When the neutral iodine self-interstitial in Cs2ThBr5I (I4mm) (supercell size: 36 atoms) is calculated with r²SCAN, the total spin magnetic moment of the cell is 1 Bohr magnetons and the maximum atom-resolved spin moment is 0.578 Bohr magnetons.
We ran SevenNet-0 (machine-learned potential) on MgIrZn (Imma) and found that its arithmetic mean of the Voigt and Reuss shear moduli is 29.30 GPa, its E_VRH is 80.42 GPa and its Voigt-Reuss-Hill Poisson ratio ν_VRH is 0.372.
When Co substituting for Al in Cu2Sb-type MnAlGe (P4/nmm) (1 in 8) is calculated with HSE06 (remark: doubtful: it includes the strain energy of another functional's geometry), the energy of substitution is 0.1 eV.
We ran r²SCAN on a neutral Mn vacancy (site 1 of 3) in V2Mn3CoSi2 (R3m) (32-atom cell) (remark: doubtful: a missing or small moment may come from starting with too little spin, or none) and found that its DOS within ~0.4 eV of E_F is 0.471 states/eV per atom.